First-principles data

r2SCAN meta-GGA predicts that H at the Σ13 (510)[001] symmetric tilt grain boundary in fcc Cu (one solute atom per 0.98 nm²) (remark: this method missed its lab check) has a lowest segregation energy, referenced to an interstitial site in bulk Cu (negative values favour segregation) of -0.29 eV.